Simulation summary

| Formula | Space group | System | Theory | Result |
|---|---|---|---|---|
| Ge6 Si5 Zr1 | C2 | - | SevenNet-l3i5 (machine-learned potential) | lowest optical-branch frequency at the BZ center (negative for an imaginary mode) 40.70 cm-1 |
| Mo1 N1 W1 | I41md | -1% [110] uniaxial strain | LAK | DOS within ~0.2 eV of E_F 0.573 states/eV per atom |